1. Sn3CdO4 (space group #38), lattice parameters set to Sn3ZnO4 values: LAK near-Fermi-level density of states (DOS, window half-width ≈ 0.2 eV) 0.031 states/eV per atom
2. MgHfSb (space group #129): DFT-HSE06 near-Fermi-level density of states (DOS, window half-width ≈ 0.2 eV) 0.227 states/eV per atom, G_Hill 45.79 GPa, Hill-averaged Young's modulus 115.0 GPa, c11 126.3 GPa, c12 58.91 GPa, c13 43.64 GPa
3. Zr2SSeTe2 (space group P3m1), at 0.5 GPa: SOGGA11 near-Fermi-level density of states (DOS, window half-width ≈ 0.2 eV) 0.185 states/eV per atom
4. niobium phosphide (space group #160), lattice parameters set to ZrP values: rSCAN near-Fermi-level density of states (DOS, window half-width ≈ 0.2 eV) 0.955 states/eV per atom, Fermi velocity averaged over the Fermi surface 3.525 10⁵ m/s
5. SbSO (space group #139), under uniaxial strain of -1% in the [110] direction: r²SCAN-L near-Fermi-level density of states (DOS, window half-width ≈ 0.2 eV) 0.070 states/eV per atom
6. In3AlAsSb3 (space group #156), lattice parameters set to Ga3AlAsSb3 values: DFT-PBEsol near-Fermi-level density of states (DOS, window half-width ≈ 0.2 eV) 0.030 states/eV per atom
7. TaNb2Si2 (space group #127): HISS near-Fermi-level density of states (DOS, window half-width ≈ 0.2 eV) 0.426 states/eV per atom
8. Zr3C (space group #71), lattice parameters set to Ti3C values: r²SCAN+rVV10 near-Fermi-level density of states (DOS, window half-width ≈ 0.2 eV) 0.767 states/eV per atom, Fermi velocity averaged over the Fermi surface 3.827 10⁵ m/s